Q: What does PBEsol give for Pd8SiS (P-4, No. 81) (wavelength: 633, thickness: 10)?
A: The minimum plasma frequency over polarization directions is 2.16 eV, the ratio of the second-largest to the largest principal plasma energy is 1, the reflectivity at 633 nm is 59 %, the Q_LSP (−ε′/ε″) at 633 nm is 0.35, the lightness L* is 78 and the CIELAB a* is 2.

Task: estimate the linear response in PBEsol, with spin-orbit coupling result for intermetallic InPb3Bi (Cm, No. 8).
Answer: electron-phonon coupling constant λ including spin-orbit coupling 1.73

Task: estimate the r2SCAN+rVV10 result for Mg2As2Te2Se3 (P-3m1, No. 164).
Answer: volume 24.1 Å3/atom

Q: What does r2SCAN+rVV10 give for the (11-20) face of titanium nickel antimonide (TiNiSb) (P63mc, No. 186) (no spin)?
A: The WF is 4.42 eV.

Q: What does HSE06 give for Sn17Ge6 (I-43m)?
A: The calculated min. direct gap is 1.32 eV.

Task: estimate the r²SCAN result for CsSnAs (P63mc).
Answer: net magnetization 0.00 Bohr magnetons per atom

Task: estimate the Boltzmann equation in PET-MAD, on a structure that the potential relaxed and DFT didn't result for LiMgTa2S4Cl (P-6c2, No. 188) (temperature: 300).
Answer: mean lattice thermal conductivity κL at 300 K (BTE, machine learning potential) 3.81 W/(m K), average lattice thermal conductivity without isotope scattering at 300 K from the Boltzmann transport equation with a machine-learned interatomic potential 3.84 W/(m K), average phonon broadening relative to mode frequency at 300 K from the BTE with a machine-learning force field 2.38 %, coherence (tunnelling) conductivity normalised to total κL at 300 K (BTE, MLIP force constants) 7.52 %, τ_4ph⁻¹/τ_tot⁻¹ for heat-carrying phonons at T = 300 K (machine-learned potential, Boltzmann equation) 7.6 % and mean free path above which phonons carry half of the heat at 300 K (Boltzmann transport, machine-learned potential) 28.9 nm

Q: What does HSE06 give for magnesium sulfide (MgS2) (Pa-3, No. 205) (wavelength: 193)?
A: The 193 nm refractive index calculated with the HSE06 hybrid functional is 3.47 and the HSE06 birefringence at 193 nm is 0.000.

Q: What does HSE06 give for Sr3Ir2O8 (P-6) (temperature: 300)?
A: The 4-phonon scattering normalised by total scattering for heat-transporting modes at 300 K (phonon Boltzmann equation, HSE06 hybrid DFT) is 3.8 % and the phonon mean free path at 50% cumulative lattice thermal conductivity at 300 K (BTE, HSE06) is 42.9 nm.

Q: What does r²SCAN give for rock-salt tin monoselenide (1 1 0) (Fm-3m, No. 225) (remark: perhaps lowered by a distortion)?
A: The surface formation energy is 0.17 J/m².

Task: estimate the r2SCAN+rVV10 result for sodium palladium scandium oxide (Na6PdSc2O7) (P-1, No. 2).
Answer: volume 12.8 Å3/atom

Task: estimate the r2SCAN+rVV10 result for intermetallic TlBi (P21/m, No. 11).
Answer: density ρ 10.92 g/cm³, E_coh per atom 2.44 eV/atom and DOS(EF) 0.455 per eV per atom